DFT (r2SCAN) gives a N-on-Ga antisite in GaN (net spin 1 μB at charge +3 and 0 μB at charge +2) (remark: one charge would lose its carrier to a band) a generalised configuration coordinate offset ΔQ between the +3 and +2 charge states of 1.82 amu^½ Å and a largest shift in atomic position between the relaxed +3 and +2 charge states of 0.17 Å.
B2GP-PLYP-D3(BJ)//ωB97X-D3(BJ) predicts that Br⁻ formation from gaseous FeBr(CO)4 by electron-induced ion-pair dissociation, leaving Fe(CO)4⁺ (remark: not checked against measurements; a ground state's spin is unsure) has a thermochemical threshold Eth(0 K) of 7.07 eV.
r2SCAN+rVV10 predicts that N on S's site beside N on S's site across the layer in free-standing monolayer 2H-WS2 (remark: not checked against measurements) has a complex binding energy (positive if bound) for neutral defects of -0.05 eV.
CCSD(T)//ωB97X-D3(BJ) gives the gas-phase dissociative ionization e⁻ + MgCl(NHMe) → Mg(NHMe)⁺ + Cl + 2 e⁻ (remark: not checked against measurements) a thermochemical threshold Eth(0 K) of 11.85 eV.
RPBE//rev-vdW-DF2 predicts that the formation of surface-bound Al(CH3CH(CH2)CH3)Cl and CH3CH(CH2)CH3 species from adsorbed Al(CH3CH(CH2)CH3)2Cl on the (111) face of Al3Sc terminated by aluminum and scandium (remark: this method puts whole depositions too far uphill) has a reaction energy with each species adsorbed separately of -0.06 eV.
transition-state theory with Eckart tunneling on r2SCAN-D4//ωB97X-D3(BJ) gives the gas-phase reaction BCl3 + NH3 → BCl2NH2 + HCl (remark: the same calculation in ωB97M-V missed its lab check on rates) a base-10 logarithm of the limiting high-pressure rate constant k∞ in cm³ molecule⁻¹ s⁻¹ at 100 °C of -14.0, a base-10 logarithm of the limiting high-pressure rate constant k∞ in cm³ molecule⁻¹ s⁻¹ at 200 °C of -13.8, a base-10 logarithm of the limiting high-pressure rate constant k∞ in cm³ molecule⁻¹ s⁻¹ at 300 °C of -13.6 and a base-10 logarithm of the limiting high-pressure rate constant k∞ in cm³ molecule⁻¹ s⁻¹ at 400 °C of -13.5.
transition-state theory on rev-vdW-DF2//r2SCAN+rVV10 predicts that NH3 adsorbed on a full inhibitor layer of (dimethylamino)trimethylsilane (bound by SiMe3(NMe2) + H* → SiC3H9* + C2H7N; 2.8 per nm²) on amorphous SiO2 with 4.1 OH per nm² (1.45 nm² cell, gas at 10 Pa) (remark: r2SCAN+rVV10 missed its lab check on layers' densities and losses; one patch of a glass that a learned potential made; the slab has a lower form) has a common logarithm of the fraction of sites occupied by the intact molecule at equilibrium at 250 °C, disregarding reactions of -8.5.
DFT (r2SCAN) gives an H atom (of a hydroxyl; nearest O at 0.994 and 1.76 Å; its O has Zn at 1.93 Å (which has 4 O), Zn at 2.20 Å (4 O), In at 2.37 Å (3 O)) at interstitial H (charge -1; as a hydroxyl; nearest metals Zn at 2.5 Å, Zn at 2.5 Å, In at 2.6 Å, In at 2.9 Å and In at 3.0 Å) in amorphous In-Ga-Zn oxide (In:Ga:Zn = 4:2:3) (remark: such values missed their lab check, which had only other elements; a learned potential made the glass; it may ionize in a larger cell; metals trap two of the electrons, and in HSE06 such forms are almost never as stable as charge +1) a NQCC C_Q for ²H of 0.208 MHz and an asymmetry ηQ of the quadrupole coupling tensor of 0.03.
DFT (r2SCAN) predicts that the CTB on (111) in Pt (space group Fm-3m) (remark: not checked against measurements) has a fault energy per unit area of 163 mJ/m² and an unrelaxed fault energy of 173 mJ/m².
PBE0-D3(BJ)/SMD//B3LYP-D4 predicts that the aqueous cleavage of the Ge-Ge bond of GeH3-GeH3 (a cluster model of germanium) by HF2⁻ (3 further explicit waters, etchant at 1 mol/L, direct path with no adduct) (remark: this method missed its lab check; the change with temperature is unreliable; rough, as its top isn't a saddle; ωB97M-V's barriers for Ge and SiGe are far above those from measured etch rates) has a common logarithm of the transition-state theory (TST) rate per bond per second in 1 molar etchant at 80 °C of -10.7.
RPBE ΔSCF on r2SCAN+rVV10 geometries predicts that an O atom (bonded to H and Si) of gaseous tris(tert-butoxy)(hydroxy)silane (Si(OH)(OtBu)3) (isolated molecule) has an O 1s CEBE (vs. vacuum, calibrated to one measured line) of 537.94 eV and a XPS chemical shift of O 1s vs. O bonded to 2 H in H2O(g) of -1.96 eV.
DFT (PBEsol) predicts that wurtzite GaN with 12.5% Ca and 12.5% Sn on the cation sublattice (stress-free, one quasi-random Ga36Ca6Sn6N48 cell, single domain) (remark: the same calculation in r2SCAN+rVV10 missed its lab check; the gap is narrow, which makes responses unsure) has a piezoelectric charge coefficient (d33) of 5.9 pm/V, a piezoelectric charge coefficient (d31) of -2.7 pm/V, a piezoelectric charge coefficient (d15) of -4.5 pm/V and a d33,f of a substrate-clamped film along the c axis of 3.96 pm/V.
hybrid DFT (HSE06) predicts that Ge on Ga's site in alpha-Ga2O3 (space group R-3c) (with the pure elements as reservoirs) (remark: not checked against measurements) has a defect formation energy E^f for a mid-gap Fermi level of 0.16 eV, a q minimizing the formation energy E_f(q) at EF = Eg/2 above the VBM of 1 e and an energy of formation for net charge +1 with the electron chemical potential at the VBM of -2.15 eV.
r2SCAN+rVV10//rev-vdW-DF2 predicts that IrCl(CO) on CO-precovered Ir(111) (3.9 CO/nm²) (1.03 nm² cell) (remark: the same calculation in rev-vdW-DF2 missed its lab check on clean surfaces) has a formation energy referenced to solid Ir and gas-phase CH4, H2O, HCl and H2 of 1.20 eV and an adsorption energy penalty vs. the clean surface (positive = weaker binding) of 0.34 eV.
transition-state theory on HSE06-D3(BJ)//r2SCAN+rVV10 gives the ligand transfer F* + Zn(C2H5)2 → C2H5* + ZnF(C2H5), which hands C2H5 to a top Hf atom (originally bonded to 5 F and 3 O) on fluorinated (-111) facet of m-HfO2 carrying 18.3 F per square nanometre (1.31 nm² cell) (remark: r2SCAN+rVV10 missed its lab check on barriers; a higher saddle may lie on the way; the products lie above the transition state; the starting site has a lower form; the surface is metastable, as it has a lower form) a log10 of the pseudo-first-order rate constant in s⁻¹ per free site, from the gas at 1 Torr and 350 °C of 4.3, a log10 k (k in s⁻¹) at 150 °C, starting from the adsorbed state of 10.9, a log10 k (k in s⁻¹) at 250 °C, starting from the adsorbed state of 11.2 and a log10 k (k in s⁻¹) at 350 °C, starting from the adsorbed state of 11.4.
hybrid DFT (HSE06) predicts that Si-site S in 4H-SiC (on the quasi-cubic site of Si, net spin 0 μB at charge 0 and 1 μB at charge -1, in a metastable form at charge 0) (remark: from an extrapolated curve; such barriers missed their lab check, and real ones can be far lower) has a classical activation energy for electron capture at charge 0, from the CC diagram of 0.02 eV and a Marcus barrier for electron capture in charge state 0 of 0.03 eV.